Formula; Space group; Method; Mean Pt–neighbor distance (9 nearest neighbors) [Å]
titanium nickel platinum silicide Ti2Ni2PtSi; P21/m; DFT-PBE; 2.615